DFT results

* Rh (space group Fm-3m), randomly distributed substitutional Ag on Rh sites, 5.8 defects per 100 lattice sites: r²SCAN on PBEsol geometries rough proportion of the projected density of states (PDOS) at the Fermi energy due to rhodium 98 %, rough proportion of the projected density of states (PDOS) at the Fermi energy due to silver 2 %
* CoSi2 (space group Fm-3m), randomly distributed substitutional Rh on Co sites, concentration 36% on the cobalt sublattice, 12.1 per 100 sites overall: r²SCAN on PBEsol geometries rough proportion of the projected density of states (PDOS) at the Fermi energy due to cobalt 52 %, rough proportion of the projected density of states (PDOS) at the Fermi energy due to silicon 25 %, rough proportion of the projected density of states (PDOS) at the Fermi energy due to rhodium 24 %